DFT results

| crystal | space group | system | functional | remark | lowest eigenvalue of the saddle-point elastic dipole tensor relative to the orientation-averaged ground state (positive for lattice expansion) [eV] | middle eigenvalue of ΔP = P_saddle − ⟨P_ground state⟩, with ⟨ ⟩ the average over orientations (positive for lattice expansion) [eV] | largest eigenvalue of ΔPij = Pij(saddle) − ⟨Pij(ground state)⟩ averaged over orientations (positive for lattice expansion) [eV] |
|---|---|---|---|---|---|---|---|
| alpha-quartz germanium dioxide | - | Cr_i diffusion, path: the lowest for long-range travel along one line, charge +3 | GGA-PBEsol | a rival form or path lies close; the supercell may bias an open shell's anisotropy; not checked against measurements | 0.5 | 1.3 | 2.1 |
| cuprite (cuprous oxide) | - | Pd_i diffusion, path: the lowest for long-range travel, charge 0 | GGA-PBEsol | a rival form or path lies close; not checked against measurements | -2.8 | -1.9 | 5.2 |
| zircon-type ZrSiO4 | - | Mn_i diffusion, path: the lowest for long-range travel along one line, charge 0 | HSE | the supercell may bias an open shell's anisotropy; an unconfirmed saddle; not checked against measurements | -5.8 | -0.9 | 0.9 |
| tetragonal rutile tin dioxide | - | Ru_i diffusion, path: the lowest for long-range travel, charge +2 | HSE | a change of spin could lower the barrier; a rival form or path lies close; the supercell may bias an open shell's anisotropy; not checked against measurements | -18.1 | 18.2 | 24.8 |
| rhombohedral lanthanum aluminate | R-3c | K_i diffusion, path: the lowest for long-range travel, charge +1 | HSE | rough, as the host's stress is far from linear; a rival form or path lies close; not checked against measurements | -7.1 | 4.3 | 21.5 |
| tantalum | Im-3m | He_i diffusion, path: the lowest for long-range travel | RPBE | the same calculation in PBEsol missed its lab check | -0.1 | 0.2 | 1.1 |